At the DD-RSH-CAM level, Pb on Si's site in GeSi3 (P-4m2) (an ordered alloy, on the 2g site with 2 Si + 2 Ge neighbours at a mean 2.38 Å) shows a distance from the Pb atom to its nearest neighbour, Si (charge 0) of 2.58 Å and a displacement of the Pb atom from the lattice site (charge 0) of 0.02 Å.
At the DFT-r2SCAN level, lead at the carbon position in 3C-SiC (remark: this charge state isn't settled) shows a distance from the Pb atom to its nearest neighbour, Si (charge +3) of 2.40 Å, a displacement of the Pb atom from the lattice site (charge +3) of 0.01 Å, a distance from the Pb atom to its nearest neighbour, Si (charge +2) of 2.35 Å and a displacement of the Pb atom from the lattice site (charge +2) of 0.05 Å.